CoIr2Ga3 (P4/mmm) by r²SCAN => DOS(EF) 0.23 per eV per atom
VBr2Cl (Cmcm) by r²SCAN+U+rVV10 shifted to the HSE06 gap => refractive index n (λ → ∞) 2.04, high-frequency dielectric constant ε∞ 4.15, refractive index at 589 nm 2.13, static electronic birefringence 0.191, birefringence at 589 nm 0.226, direct absorption edge (α = 1 μm⁻¹) 2.84 eV
BaCu4Sn2 (I4/mcm) by r²SCAN => average Ba Bader charge 1.19 e, average Cu Bader charge -0.19 e, average Sn Bader charge -0.21 e
LaAu2Al2 (P4/nmm) by r²SCAN => average La Bader charge 1.60 e, average Au Bader charge -2.38 e, average Al Bader charge 1.58 e
Ti2ZnAl3 (Cmmm) by r²SCAN => elastic constant C11 209 GPa, elastic constant C12 65.1 GPa, elastic constant C13 76.2 GPa, elastic constant C22 214 GPa, elastic constant C23 73.8 GPa, elastic constant C33 198 GPa
CaIr2Al9 (I41/amd) by r²SCAN => real part of the dielectric function at 633 nm 1.9, imaginary permittivity ε″ at 633 nm 27
CuAsS2 (Pnma) by r²SCAN+rVV10 => valence-band density-of-states effective mass 2.0 m_e, hole effective density of states (Nv) at 300 K 7.3e+19 cm^-3, energy offset between the first and second valence bands 0.00 eV
Nd3S4 (I-43d) by r²SCAN => average Nd Bader charge 1.83 e, average S Bader charge -1.37 e
LaCu3P2 (C2/m) by r²SCAN => interband part of Im ε(ω) at a photon energy of 3 eV 14, interband part of Im ε(ω) at a photon energy of 5 eV 8.5
ScB3O6 (C2) by r²SCAN => K 57.5 GPa
La6TeBr8 (R-3) by r²SCAN+rVV10 => N(EF) including spin-orbit coupling 0.49 per eV per atom
Sc4ZrIn3 (I4/mmm) by r²SCAN => ωp 2.67 eV, rms electron group velocity at EF 2.65 ×10⁵ m/s, ρλ 20.1 ×10⁻¹⁶ Ω m², lowest plasma frequency ωp 1.74 eV, maximum plasma frequency 3.03 eV, product of resistivity and electron mean free path along the most favourable axis 16.2 ×10⁻¹⁶ Ω m²
LiBaLaCl6 (P-31c) by r²SCAN+rVV10 => Ba NQCC (absolute value) 3.37 MHz, frequency of the uppermost Ba NQR line 1.69 MHz, zz component of the La electric-field-gradient tensor in its principal axis system 3.19 ×10²¹ V/m², quadrupole asymmetry parameter for lanthanum 0.00, La NQCC (absolute value) 15.9 MHz, frequency of the uppermost La NQR line 3.41 MHz
V14FeRu (P4/mmm) by r²SCAN => magnetic polarization J 0.028 T, spin polarization at EF -7 %
La2ZnTe (Cmcm) by r²SCAN+rVV10 => DOS(EF) 0.65 per eV per atom
C8H8CuN6O4 (P21/c) by r²SCAN+rVV10 shifted to the HSE06 gap => refractive index along the b axis at 589 nm 1.68, RI at 589 nm (vibration direction 50° from a) 2.02, refractive index (589 nm, 34° from c) 2.15
C16H20Br4CdN6O8 (P-1) by r²SCAN+rVV10 => elastic constant C44 9.4 GPa, elastic constant C55 11.6 GPa, elastic constant C66 22.5 GPa, elastic constant C14 1.0 GPa, elastic constant C15 12.7 GPa, elastic constant C16 22.0 GPa
BaNi(PO4)2 (P-3) by HSE => theoretical direct band gap 2.77 eV, theoretical E_gap with SO coupling 2.74 eV
CrFeIr6 (P4/mmm) by r²SCAN => ωp 5.41 eV, rms electron group velocity at EF 4.34 ×10⁵ m/s, ρλ 8.19 ×10⁻¹⁶ Ω m², lowest plasma frequency ωp 5.11 eV, maximum plasma frequency 5.56 eV, product of resistivity and electron mean free path along the most favourable axis 8.01 ×10⁻¹⁶ Ω m²
YAcWO6 (P312) by r²SCAN => energy offset between the first and second valence bands 0.23 eV
KBa3RhO6 (R-3c) by r²SCAN => net magnetic moment μ 0.18 μ_B/atom
RbZn4Sb3O12 (R3) by r²SCAN shifted to the HSE06 gap => refractive index n (λ → ∞) 1.88, high-frequency dielectric constant ε∞ 3.52, refractive index at 589 nm 1.91, static electronic birefringence 0.002, birefringence at 589 nm 0.002, Abbe number (νd) 32
Cu3SnS4 (P-43m) by r²SCAN => free-carrier plasma energy without interband screening 2.96 eV, lowest bulk plasmon energy 1.26 eV, extent of the optically clear region above the plasmon energy 0.00 eV, percentage of solar radiation absorbed by an opaque slab 70 %, visible light transmittance of a 10 nm film 71 %, average interband contribution to Im(ε) in the 800–2500 nm range 3.7
Li3Pb2PaSe6 (C2/m) by r²SCAN+rVV10 => Bader volume averaged over Li sites 4.2 Å^3, Bader volume averaged over Pb sites 24.7 Å^3, Bader volume averaged over Pa sites 20.0 Å^3, Bader volume averaged over Se sites 35.5 Å^3